crystal  case  theory  remark  result
POCl3 adsorbed on α-cristobalite SiO2(101) with 4.9 single silanols per nm²  coverage 0.61 per nm², intact  HSE06-D3//r²SCAN+rVV10  the same calculation in r2SCAN+rVV10 missed its lab check  electronic adsorption energy ΔE$_{ads}$, exothermic negative -0.78 eV
C2H6 adsorbed on amorphous HfO2 with 6.7 OH per nm²  coverage 0.84 per nm², intact  HSE06-D3//r²SCAN+rVV10  not checked against measurements; one small patch, and a learned potential made the glass  electronic adsorption energy ΔE$_{ads}$, exothermic negative -0.52 eV
atomic Cl adsorbed on clean Si(100)-p(2×2) with buckled dimers  coverage 0.85 per nm²  ωB97M-V//r²SCAN+rVV10  the same calculation in r2SCAN+rVV10 missed its lab check  electronic adsorption energy ΔE$_{ads}$, exothermic negative -3.90 eV; binding energy relative to ½ Cl$_2$ (negative = more stable than ½ Cl$_2$) -2.65 eV
adsorption structure of PH$_3$ on bare, non-hydroxylated α-Al$_2$O$_3$(0001)  coverage 0.73 per nm², intact  RPA@PBEsol//r²SCAN+rVV10  not checked against measurements  electronic adsorption energy ΔE$_{ads}$, exothermic negative -0.82 eV